formula; space group; system; method; remark; result
clean monoclinic ZrO2(001) surface; -; "surface Zr atom (bonded to 6 O; 1.1 Å below the surface's top heavy atom; one of 4 alike)"; r²SCAN on r²SCAN+rVV10 geometries; the surface is metastable, as it has a lower form; "Bader effective charge of zirconium in the ground state 2.60 e; final-state Bader charge of Zr, including the core-hole charge 2.65 e"
HfZrO4; Pc; F on O's site next to N on O's site, polar orthorhombic phase, Hf and Zr in alternate (001) planes, charge +2, on the O site with 2 Hf at 2.04 to 2.13 Å and 1 Zr at 2.17 Å and the O site with 2 Zr at 2.04 to 2.16 Å and 1 Hf at 2.13 Å, atom: Zr with 5 O at 2.04 to 2.12 Å, 1 N at 2.17 Å and 1 F at 2.38 Å, 2.2 Å from the defect; r2SCAN; -; "ground-state partial charge on zirconium from Bader analysis 2.60 e; Bader charge difference Δq of Zr (defective minus pristine crystal) -0.07 e"
cubic BN; No. 216; Zr on B's site at the coherent twin boundary on (111), rotational twin, charge state +1; r2SCAN; -; "zirconium Bader net charge at the nearest site to the fault plane 2.26 e; nearest-neighbour distance of Zr at the site closest to the fault plane 1.899 angstrom; Bader charge of Zr far from the fault 2.26 e; d_NN(Zr) far from the fault 1.906 angstrom"
quartz (SiO2); No. 154; C on the O site adjacent to Zr on the Si site, charge +2, atom: Zr with 5 O at 1.88 to 2.57 Å and 1 C at 2.24 Å, part of the defect; r2SCAN; -; ground-state partial charge on zirconium from Bader analysis 2.52 e